Simulation summary

With r²SCAN, we obtain for the (110) surface of V4W3 in I4/mmm a specific surface energy of 3.0 J/m².